First-principles data

NbCuSiSb (Cmcm); PET-MAD, harmonic, on a structure that the potential relaxed and DFT didn't; lowest optical phonon at Γ (negative if imaginary) by a learned potential 12 cm⁻¹; highest phonon at Γ without the LO shift by a learned potential 341 cm⁻¹; lowest phonon among the waves that double the cell (negative if imaginary) by a learned potential 6 cm⁻¹; most imaginary phonon (negative, or 0 if there is none) by a learned potential 0 cm⁻¹; top of the phonon spectrum by a learned potential 366 cm⁻¹; mean phonon frequency by a learned potential 197 cm⁻¹
BaHgIn2Te4 (P4/nbm); HSE06 hybrid DFT; calculated band gap 0.50 eV
Be7Si2O11 (Pna21); HSE06 hybrid DFT; calculated band gap 8.28 eV
Cr3Mo2O12 (Cm); r2SCAN+U; density 4.85 g/cm³; energy above competing phases 154 meV/atom
ScHf7NiPd9Sn8 (R3m, #160); r2SCAN meta-GGA; calculated band gap 0.00 eV
potassium magnesium titanium sulfide K4MgTi3S8 (R-3m, #166); r2SCAN meta-GGA; density 2.83 g/cm³; energy above competing phases 47 meV/atom; cohesive energy 4.25 eV/atom; states at Fermi level 0.25 per eV per atom
Nb3Fe3B (Fd-3m), double counting: fixed, bands: pbesol, kelvin: 600; PBEsol+DMFT at 600 K with a fixed double counting, paramagnetic; paramagnet's gap by DMFT 0.0 eV; mass enhancement by DMFT 1.80; electronic heat capacity coefficient γ by DMFT, per formula unit 31.4 mJ/(mol K²); paramagnet's largest lasting local moment along one axis by DMFT 0.90 μB; largest instantaneous local moment along one axis by DMFT 2.06 μB
copper iron selenide CuFeSe2 (I-42d, #122); r2SCAN meta-GGA; bulk modulus 70 GPa